compound	case	method	remark	result
TiN(100) (clean surface)	reaction [CHO2]* + Mo(CO)6 → [CHO2]Mo(CO)5* + CO at a full inhibitor layer of HCOOH (bound by HCOOH → CHO2* + ½ H2; 5.6 per nm²), less one molecule per cell,, 1.78 nm² cell, gas at 10 Pa	transition-state theory on optB88-vdW//r2SCAN+rVV10	not checked against measurements; from a constrained structure, not a true saddle; with estimated vibrations	log10 of the backward rate constant (s⁻¹) at 250 °C 8.4; base-10 logarithm of the reactive sticking coefficient, 250 °C -12.2
bare platinum(111)	bis(acetylacetonato)dioxomolybdenum adsorbed, 1.67 nm² cell	r2SCAN+rVV10	-	shortest carbon–platinum distance, from the molecule to the surface 2.10 angstrom; shortest oxygen–platinum distance, from the molecule to the surface 2.09 angstrom; maximum relative elongation of the molecule's C–O bonds on adsorption 10 %; net Bader charge of the adsorbed molecule -0.30 e
bare tungsten(110)	H2O adsorbed on a full inhibitor layer of octylphosphonic acid (bound by OctPO3H2 → PC8H18O3* + ½ H2; 5.4 per nm²), 1.48 nm² cell	r2SCAN+rVV10	-	shortest oxygen–tungsten distance, from the molecule to the surface 2.23 angstrom; shortest oxygen–hydrogen distance, from the molecule to the surface 1.43 angstrom; shortest hydrogen–oxygen distance, from the molecule to the surface 1.45 angstrom; maximum relative elongation of the molecule's O–H bonds on adsorption 6 %; net Bader charge of the adsorbed molecule 0.02 e
OH-terminated amorphous HfO$_2$ (6.7 OH nm⁻²)	reaction O-H* + HfCpCl3 → O-HfCl3* + CpH (HfCpCl3 = trichloro(cyclopentadienyl)hafnium) at a full inhibitor layer of acetylacetone (enol) (bound by Hacac + OH* → C5H7O2* + H2O; 3.3 per nm²), 1.19 nm² cell, gas at 10 Pa	transition-state theory on optB88-vdW//r2SCAN+rVV10	not checked against measurements; a surface atom is drawn up, over an unknown barrier; an unconfirmed saddle; one patch of a glass that a learned potential made; with estimated vibrations	log₁₀ of the net reaction rate per surface site (s⁻¹) at 150 °C, side reactions ignored -18.0; log₁₀ of the net reaction rate per surface site (s⁻¹) at 250 °C, side reactions ignored -14.9; log₁₀ of the net reaction rate per surface site (s⁻¹) at 350 °C, side reactions ignored -12.8